- dimerized Ge(100) (2×1) with a monolayer of H, one on each dimer atom, F atom (bonded to Ge of the surface; 0.1 Å above the adsorbate-free surface's top heavy atom) of reacted ClF3 (split into ClF (on H) and 2 × F (on Ge)), coverage 0.78 per nm²: r²SCAN+rVV10 (remark: other products may be lower) F–Ge bond length to the surface 1.79 angstrom